Simulation summary

With ωB97M-V//ωB97X-D3(BJ), we obtain for the gas-phase ion-pair formation e⁻ + SnCl3(OMe) → SnCl3⁻ + OCH3⁺ (rearranged) + e⁻ (remark: not checked against measurements) a 0 K thermochemical threshold energy of 6.09 eV.
Calculations on the gas-phase dissociative ionization e⁻ + Ru(EtCp)(CO) → Ru(EtCp) + CO⁺ + 2 e⁻ with r2SCAN-D4//ωB97X-D3(BJ) (remark: not checked against measurements) yield a 0 K thermochemical threshold energy of 16.68 eV.
With r2SCAN-D4//ωB97X-D3(BJ), we obtain for the gas-phase EI fragmentation ZrF$_{2}$Cl$_{2}$ + e⁻ → [ZrF$_{2}$Cl]⁺ + Cl + 2e⁻ (remark: not checked against measurements) a 0 K thermochemical threshold energy of 12.90 eV.
Calculations on the gas-phase dissociative electron attachment e⁻ + TaF4(NH2) → TaF4 + NH2⁻ with r2SCAN-D4//ωB97X-D3(BJ) (remark: not checked against measurements) yield a 0 K thermochemical threshold energy of 3.60 eV.
With B2GP-PLYP-D3(BJ)//ωB97X-D3(BJ), we obtain for the gas-phase dissociative ionization e⁻ + Si(NMe2)2(OMe) → Si(NMe2)(OMe)⁺ + NMe2 + 2 e⁻ (remark: not checked against measurements) a 0 K thermochemical threshold energy of 9.82 eV.
With r2SCAN-D4//ωB97X-D3(BJ), we obtain for the ionizing collision of an electron with a free InFBr molecule producing InBr + F⁺ + 2e (remark: not checked against measurements) a 0 K thermochemical threshold energy of 20.48 eV.
With ωB97M-V//ωB97X-D3(BJ), we obtain for the gas-phase dissociative ionization e⁻ + VCl3(SH) → VCl2(SH) + Cl⁺ + 2 e⁻ (remark: not checked against measurements) a 0 K thermochemical threshold energy of 15.98 eV.
Calculations on the gas-phase dissociative ionization e⁻ + SiMeBr2 → SiBr2⁺ + CH3 + 2 e⁻ with CCSD(T)//ωB97X-D3(BJ) (remark: not checked against measurements) yield a 0 K thermochemical threshold energy of 11.28 eV.
Calculations on the gas-phase electron-impact dissociative ionization RuF(NH2) + e⁻ → F⁺ + Ru(NH2) + 2e⁻ with B2GP-PLYP-D3(BJ)//ωB97X-D3(BJ) (remark: not checked against measurements) yield a 0 K thermochemical threshold energy of 22.36 eV.
With PBE0-D3(BJ)//ωB97X-D3(BJ), we obtain for the gas-phase dissociative ionization e⁻ + MoF5(SMe) → MoF5⁺ + SMe + 2 e⁻ (remark: not checked against measurements) a 0 K thermochemical threshold energy of 11.39 eV.
Calculations on the gas-phase dissociative electron attachment e⁻ + TeCl(SMe) → Te(SMe)⁻ + Cl with B2GP-PLYP-D3(BJ)//ωB97X-D3(BJ) (remark: not checked against measurements) yield a 0 K thermochemical threshold energy of 0.67 eV.
Calculations on the gas-phase dissociative electron attachment e⁻ + GaH(OH) → GaH + OH⁻ with CCSD(T)//ωB97X-D3(BJ) (remark: not checked against measurements) yield a 0 K thermochemical threshold energy of 1.14 eV.